At the r²SCAN+rVV10 level, wurtzite GaN with Li on 12.5% of the cation sites and Nb on 12.5% of the cation sites (stress-free, one quasi-random Ga36Li6Nb6N48 cell) (remark: the gap is narrow, which makes responses unsure) shows an effective polar phonon frequency (perpendicular to c) of 497 cm-1 and an effective polar phonon frequency (along c) of 287 cm-1.
According to r²SCAN+rVV10, tetragonal (P42/nmc) Hf0.5Zr0.5O2 with V on 6.25% of the cation sites and N on 3.12% of the anion sites (stress-free, one quasi-random Hf15Zr15V2O62N2 cell) (remark: the cell is held, and may deform if free) has an effective polar phonon frequency of 188 cm-1.
According to r²SCAN+rVV10, P42/nmc tetragonal Hf₀.₅Zr₀.₅O₂ containing 6.25% silicon on the metal sites (0 GPa, Hf₁₅Zr₁₅Si₂O₆₄ quasirandom supercell, single configuration) (remark: the tetragonal cell is distorted, and is tetragonal only on average; the cell is held, and may deform if free) has an effective polar phonon frequency of 189 cm-1.
According to r²SCAN+rVV10, undoped tetragonal ZrO₂ (P42/nmc) with charge-uncompensated vacancies on 3.12% of O sites (clamping: polar-phase (001) plane at +2% biaxial strain, orientation: lowest in energy for this phase, cell: Zr₃₂O₆₂) (remark: the cell is held, and may deform if free; the atoms moved further after the cell was relaxed, which leaves some stress) has an effective polar phonon frequency of 159 cm-1.